MACE-MPA-0 (machine-learned potential) predicts that the (001) surface of calcium platinum germanide CaPt4Ge2 [P42/mnm] (film thickness 7.9 Å) has a specific surface energy of 1.31 J/m². r2SCAN+D3(BJ)+SOC gives a 2D sheet of In2Ga4Te5Se [Cm] (1-layer slab) (remark: doubtful: it includes the strain energy of another functional's geometry) an E_f of -0.39 eV per atom. r²SCAN gives the cesium sulfide CsS [P-62m] an E_f of -1.13 eV per atom. GGA-PBEsol gives Hf2RePt intermetallic [Cmmm] an incompressibility of 211 GPa. r2SCAN+rVV10+SOC gives Y8NSe3S3 [R-3m] a N(E) within ~0.4 eV of E_F of 0.351 states/eV per atom. r²SCAN predicts that the (110) surface of yttrium iridium germanide YIrGe [Pnma] (film thickness 7.2 Å) has a N(E) within ~0.2 eV of E_F of 0.535 states/eV per atom. DFT-LDA predicts that the (100) surface of Zn5Se2Te3 [Imm2] (film thickness 6.3 Å) has an EA of 3.57 eV. rVV10 predicts that a 2D sheet of Hf4Se5Te3 [Pm] (thickness of 2 layers) has a work function of 5.03 eV.